With r2SCAN+rVV10, we obtain for the band of the bend of OH bonded to Si (mixed with the Si-O stretch of OH bonded to Si; motion of the slab's own bonds; the higher in wavenumber of 2 such; one mode per cell) at the reacting site before the step O-MoCl4* + H2O → O-MoCl3(OH)* + HCl (earlier: MoCl5 binds at O-H and loses Cl as HCl) on α-cristobalite SiO2(101) with 4.9 single silanols per nm² (1.6 nm² cell) (remark: such values missed their lab check in r2SCAN+rVV10) a harmonic wavenumber of 986 cm-1.